Computed values

Task: estimate the r2SCAN result for an O atom (bonded to 2 In, 1 Ga and 1 Zn; 3.92 Å from the defect) at interstitial H (charge -1; as a hydroxyl; nearest metals Ga at 2.2 Å, Ga at 2.3 Å, Ga at 2.6 Å, Zn at 2.7 Å and Ga at 2.8 Å) in InGaZnO4 quenched into the amorphous state at 270 K ps⁻¹ (remark: not checked against measurements; a learned potential made the glass; metals trap two of the electrons, and in HSE06 such forms are almost never as stable as charge +1; includes a lasting rearrangement of the glass; without the cell's charged background, about 0.2 eV higher per unit of positive charge; with the core hole its sign may differ).
Answer: initial-state chemical shift of the O 1s binding energy from its mean in the defect-free film 0.06 eV and change in the atom's initial-state O 1s binding energy on introducing the defect 0.11 eV